Simulation summary

Q: What does PBEsol+SOC give for yttrium hexaboride (Pm-3m) (+2% strain applied along the [111] axis)?
A: The calculated band gap is 0.00 eV.